a 3-atom Mo cluster on bare α-Al2O3(0001), unreacted with the surface
functional: rev-vdW-DF2
remark: the same calculation in r2SCAN+rVV10 missed its lab check; the flat form isn't level
energy of the heaped or upright form less the flat-lying form: 0.20 eV

supported Mn cluster of 2 atoms on α-SiO₂(101) (cristobalite) with 4.9 single SiOH/nm², not reacted with the substrate
functional: GGA-PBEsol
remark: the same calculation in r2SCAN+rVV10 missed its lab check; the heaped form may be barely stable, or a saddle; its magnetic state differs between methods
energy of the heaped or upright form less the flat-lying form: 0.20 eV

a 5-atom Pd cluster on TiN(111), with a full layer of NH in the places of the next N, unreacted with the surface
functional: GGA-PBEsol
remark: the same calculation in r2SCAN+rVV10 missed its lab check; a lower flat form between the capping groups may have been missed; an idealized termination
energy of the heaped or upright form less the flat-lying form: -1.65 eV